Calculations on the aqueous cleavage of the Ge-Ge bond of GeH2(GeH3)-GeH3 (a cluster model of germanium) by water (helped by ethylenediamine) (3 further explicit waters, etchant at 1 mol/L, direct path with no adduct) with ωB97M-V/C-PCM//B3LYP-D4 (remark: this method missed its lab check; ωB97M-V's barriers for Ge and SiGe are far above those from measured etch rates) yield an effective activation Gibbs energy at 25 °C (maximum rise above the lowest preceding minimum, reactants included) of 131.7 kJ/mol and a log10 of the reaction rate per bond in 1/s from the Eyring equation at 25 °C with 1 M etchant of -10.3. With r2SCAN-D4/SMD//B3LYP-D4, we obtain for the aqueous cleavage of the Si-Ge bond of SiH2(GeH3)-GeH3 (a cluster model of SiGe) by OH⁻ (3 further explicit waters, etchant at 1 mol/L, an alternative to the lowest path found, direct path with no adduct) (remark: this method missed its lab check; ωB97M-V's barriers for Ge and SiGe are far above those from measured etch rates) an effective activation Gibbs energy at 25 °C (maximum rise above the lowest preceding minimum, reactants included) of 56.8 kJ/mol. With r2SCAN-D4/SMD//B3LYP-D4, we obtain for the aqueous reaction between the HF₂⁻ anion and SiCl(OH)₂-Cl that breaks the Si–Cl bond (extra explicit waters: 3, etchant: 1 M, mechanism: associative) (remark: this method missed its lab check) an effective activation Gibbs energy at 25 °C (maximum rise above the lowest preceding minimum, reactants included) of 32.4 kJ/mol and a log10 of the reaction rate per bond in 1/s from the Eyring equation at 25 °C with 1 M etchant of 7.1. Calculations on the NH₃-assisted Mo-O hydrolysis step in aqueous etching of MoO₃ (modeled by the MoO₂(OH)-OMoO₂OH cluster) (3 additional explicit water molecules, 1 M etchant, hydrolysis) with ωB97M-V/SMD//B3LYP-D4 (remark: this method missed its lab check; the metal has fewer neighbors than in many solids, so may react far more easily than its film; the metal may hold too few waters; ωB97M-V's barriers on metals are below measured ones; forms with a further bridge, which can be much lower, were left out) yield an effective activation Gibbs energy at 25 °C (maximum rise above the lowest preceding minimum, reactants included) of 32.1 kJ/mol and a log10 of the reaction rate per bond in 1/s from the Eyring equation at 25 °C with 1 M etchant of 7.2.